## Tl2TeS8 (space group P-1, no. 2)
r2SCAN+rVV10 results
mh* (3° from a): 0.35 m_0
effective hole mass at 8 degrees from the direction perpendicular to the a–c plane: 0.82 m_0
hole effective mass at 9 degrees from the direction perpendicular to the ab plane: 6.5 m_0